First-principles data

At the r²SCAN+U+rVV10 level, orthorhombic BaMnO2At in No. 63 shows an astatine 6p occupation number per atom of 5.7 and an astatine 6p band centre (filled states only, valence band top at zero) of -1.24 eV.
According to r2SCAN, monoclinic Ag2TiTe3O12 in No. 12 has a silver 4d occupation number per atom of 9.9, a silver 4d band centre (filled states only, valence band top at zero) of -1.26 eV, a titanium 3d occupation number per atom of 1.9, a titanium 3d band centre (filled states only, valence band top at zero) of -4.05 eV, a tellurium 5s occupation number per atom of 0.7 and a tellurium 5s band centre (filled states only, valence band top at zero) of -10.68 eV.
At the r2SCAN level, Y8C4O3 in C2/m shows an yttrium 4d occupation number per atom of 1.7, an occupied Y 4d band center relative to the Fermi level of -2.64 eV, a carbon 2p occupation number per atom of 3.3, an occupied C 2p band center relative to the Fermi level of -1.58 eV, an oxygen 2p occupation number per atom of 4.9 and an occupied O 2p band center relative to the Fermi level of -5.00 eV.
At the r2SCAN level, monoclinic VNiIr in No. 8 shows a vanadium 3d occupation number per atom of 3.9, an occupied V 3d band center relative to the Fermi level of -2.52 eV, a nickel 3d occupation number per atom of 8.8, an occupied Ni 3d band center relative to the Fermi level of -2.25 eV, an iridium 5d occupation number per atom of 7.9 and an occupied Ir 5d band center relative to the Fermi level of -3.85 eV.
At the r2SCAN level, B2 YAu in No. 221 shows an yttrium 4d occupation number per atom of 2.1, an occupied Y 4d band center relative to the Fermi level of -2.62 eV, a gold 5d occupation number per atom of 9.6 and an occupied Au 5d band center relative to the Fermi level of -5.04 eV.
According to r2SCAN, tetragonal Ag2TaNbO6 in No. 123 has an oxygen 2p occupation number per atom of 4.9 and an oxygen 2p band centre (filled states only, valence band top at zero) of -2.78 eV.
At the r²SCAN+rVV10 level, K2CdHfTe4 in P2/m shows a potassium 3p occupation number per atom of 6.0, a potassium 3p band centre (filled states only, valence band top at zero) of -14.48 eV, a cadmium 4d occupation number per atom of 10, a cadmium 4d band centre (filled states only, valence band top at zero) of -8.63 eV, a hafnium 5d occupation number per atom of 2.6 and a tellurium 5s occupation number per atom of 1.8.
According to r2SCAN, orthorhombic LaPdAu in No. 63 has a gold 5d occupation number per atom of 9.6 and an occupied Au 5d band center relative to the Fermi level of -4.38 eV.